amorphous Na2Si2O5, reaction Si-O + H2O → Si-OH + H-O of one molecule with one Si-O bond, at one 1.57 Å bond picked for a low transition state, with the attacked Si bonded to 4 O, and the leaving O to 1 Si and 3 Na at angles of 119°, 119° and 120° to the bond by transition-state theory on r²SCAN+rVV10 (remark: not checked against measurements; a learned potential made the glass; other bonds change too; the search is unsure in glasses with a metal; the attacked bond doesn't fully break; no tunnelling or back reaction) -> log10(r/s⁻¹) for the per-bond rate r at 400 °C and an equilibrium gas pressure of 1 bar 4.0, log10(r/s⁻¹) for the per-bond rate r at 900 °C and an equilibrium gas pressure of 1 bar 4.7
amorphous Hf2Si2O5N2, reaction Hf-N + NH3 → Hf-NH2 + H-N of one molecule with one Hf-N bond, at one 2 Å bond picked as typical, with the attacked Hf bonded to 5 O and 1 N, and the leaving N to 2 Si and 1 Hf at angles of 100° and 139° to the bond by transition-state theory on r²SCAN+rVV10 (remark: not checked against measurements; a learned potential made the glass; other bonds change too; the search is unsure in glasses with a metal; the attacked bond doesn't fully break; a higher saddle may lie on the way; no tunnelling or back reaction) -> log10(r/s⁻¹) for the per-bond rate r at 400 °C and an equilibrium gas pressure of 1 bar -8.6, log10(r/s⁻¹) for the per-bond rate r at 900 °C and an equilibrium gas pressure of 1 bar -3.1